Calculated properties

CdPt₆Sc (P4/mmm) / HSE06 hybrid DFT / bulk modulus B 213 GPa